DFT results

Task: estimate the GGA-PBEsol result for the (010) surface of CdHg4SeTe4 (Imm2) (4.6 Å film).
Answer: calculated band gap 1.01 eV

Task: estimate the r²SCAN result for Y4RuCu3(110) surface (P4/mmm, #123) (4.8 Å thick).
Answer: calculated band gap 0.00 eV

Q: What does GGA-PBEsol give for Li2CaAg2P2(10-11) surface (R-3m, #166) (7.3 Å thick)?
A: The calculated band gap is 0.36 eV.

Q: What does HISS give for BaCa2Mg2Sn2(10-11) surface (R-3m, #166) (4.3 Å thick)?
A: The calculated band gap is 0.00 eV.

Q: What does HSE give for CsCdInP2(100) surface (C2/m, #12) (6.8 Å thick)?
A: The calculated band gap is 1.53 eV.

Q: What does HISS give for Ba2ZnNAs(010) surface (P2_1/m, #11) (6.2 Å thick)?
A: The calculated band gap is 0.87 eV.

Task: estimate the HISS result for a two-dimensional crystal of Sn3Ge2S5Se5 (Cm, #8) (1L nanosheet).
Answer: calculated band gap 1.41 eV

Q: What does GGA-PBEsol give for V2TiMoO8(010) surface (Cmm2, #35) (9.9 Å thick)?
A: The calculated band gap is 0.00 eV.

Task: estimate the r²SCAN result for the (10-10) surface of YbAuSb (P63mc) (8.1 Å film) (remark: doubtful).
Answer: calculated band gap 0.00 eV

Task: estimate the HSE result for dibarium silicide(010) surface (Pnma, #62) (5.3 Å thick).
Answer: calculated band gap 0.00 eV

Q: What does HSE give for InAu2Sb(11-20) surface (R-3m, #166) (10.4 Å thick)?
A: The calculated band gap is 0.00 eV.

Q: What does rVV10 give for Al2S2Se (C2/m)?
A: The calculated band gap is 2.01 eV.

Q: What does HISS give for MnCoO4(110) surface (Imma, #74) (4.0 Å thick)?
A: The calculated band gap is 2.17 eV.

Task: estimate the HSE result for the (100) surface of CaRuSn (P4/nmm) (9.0 Å film).
Answer: calculated band gap 0.00 eV

Q: What does rev-vdW-DF2 give for Sc3RhGaAl2Ge2 (Amm2, #38)?
A: The calculated band gap is 0.00 eV.

Task: estimate the GGA-PBEsol result for Mg3Rh2Cu(101) surface (P4/mmm, #123) (11.9 Å thick).
Answer: calculated band gap 0.00 eV